Simulation summary

Compound, Space group, Method, Cell volume per atom [Å^3/atom]
W2Al, P42/mnm, DFT-PBE, 15.4